With PET-OMat-S (machine-learned potential), we obtain for Tl substituting for Al in Au5Ag4Al [P4/mmm] (1 in 4) a substitution energy E_sub of 2.17 eV.
Calculations on Mo substituting for P in AgCu2PS4 [Pmn21] (1 in 4) with PBEsol yield a substitution energy E_sub of 0.10 eV.
With LDA, we obtain for a neutral Si interstitial in Hf3Co2NiSi3 [P3m1] (36-atom cell) a N(E) within ~0.4 eV of EF of 0.550 states/eV per atom.
Calculations on Pt substituting for Ru in SrRu2O6 [P-31m] (1 in 6) with r2SCAN yield a theoretical electronic gap between occupied and empty levels of 0.000 eV.
With HSEsol, we obtain for AlZn3Ca [#107] a N(E) within ~0.4 eV of EF of 0.353 states/eV per atom.
Calculations on the (0001) surface of WCuAl [P3112] (4.2 Å film) with PET-MAD-S 1.6 (machine-learned potential) yield a specific surface energy of 1.66 J m-2.
With r²SCAN0, we obtain for Ni3PdTiZrHfAs4 [#1] a theoretical electronic gap between occupied and empty levels of 0.042 eV.
With HSE12s, we obtain for ZnSi3O7 [#9] a theoretical maximum bandgap in the neighbourhood of the Fermi energy of 6.691 eV and a theoretical electronic gap between occupied and empty levels of 6.691 eV.
With HSE03, we obtain for a neutral Te vacancy (site 2 of 5) in Hg2Zn4SeTe5 [P3m1] (48-atom cell) a theoretical maximum bandgap in the neighbourhood of the Fermi energy of 0.658 eV and a theoretical electronic gap between occupied and empty levels of 0.658 eV.
With PBEsol, we obtain for Pd2La2Ca [#127] an atomic volume of 25.9 A^3/atom.
Calculations on BiSb5Se6Te3 [#1] with M08-HX yield a theoretical maximum bandgap in the neighbourhood of the Fermi energy of 2.849 eV and a theoretical electronic gap between occupied and empty levels of 2.849 eV.
With r²SCAN+rVV10, we obtain for Nb substituting for Mo in a sheet of ZnMoF6 (1 in 4) a theoretical maximum bandgap in the neighbourhood of the Fermi energy of 2.466 eV and a theoretical electronic gap between occupied and empty levels of 0.000 eV.
With PBEsol, we obtain for the (11-20) surface of WN2 [P6422] (9.7 Å film) an E_vac − EF of 5.27 eV.
Calculations on the Pd2Pt2Co(110) surface [#139] (t_film = 7.6 Å) with AM05 yield an E_vac − EF of 5.09 eV.
Calculations on the Al2CuCo2(110) surface [#139] (t_film = 4.0 Å) with vdW-DF2 yield a magnetization M of 0.44 μ_B/atom.
Calculations on substitutional K on the Sr site (K_Sr) in CoRuSrAs2 [#119] (on 1 of 5 sublattice sites) with MACE-MPA-0 (machine-learned potential) yield a substitution energy E_sub of 1.33 eV.
With r²SCAN+SOC, we obtain for the Bi2Sr3(11-20) surface [#164] (t_film = 11.2 Å) a VBM depth below vacuum of 3.22 eV.
Calculations on Hg substituting for Cd (site 2 of 3) in MgCd7S8 [P3m1] (1 in 14) with revM06 yield a theoretical maximum bandgap in the neighbourhood of the Fermi energy of 3.643 eV and a theoretical electronic gap between occupied and empty levels of 3.643 eV.
With PBEsol, we obtain for a neutral As-on-Al antisite (site 2 of 2) in Ga6Al2P3As5 [Pm] (32-atom cell, from the pure elements) a defect formation energy of 2.35 eV.
Calculations on substitutional Sb on the Cd site (Sb_Cd) in Cr2CdS4 [#141] (on 1 of 4 sublattice sites) with LDA (remark: doubtful: it includes the strain energy of another functional's geometry) yield a substitution energy E_sub of 2.29 eV.
With SCAN+rVV10, we obtain for substitutional Ag on the Pt site (Ag_Pt) (site 2 of 4) in PdPt9Ti2 [#123] (on 1 of 18 sublattice sites) a N(E) within ~0.4 eV of EF of 0.643 states/eV per atom.
With r2SCAN, we obtain for NbAsSe5 [#11] a N(E) within ~0.4 eV of EF of 0.281 states/eV per atom.
Calculations on a neutral Co vacancy defect (Vac_Co) (next to 5 Ge and 8 Ni) in Ni6Co2SiGe3 [#6] (24-atom supercell) with PBEsol yield a N(E) within ~0.4 eV of EF of 0.573 states/eV per atom.
With BLYP, we obtain for ZnCu5O8 [#216] a N(E) within ~0.4 eV of EF of 0.655 states/eV per atom, a spin polarization near the Fermi level of 30.91 % and a largest local magnetic moment (spin contribution) of 0.681 μ_B.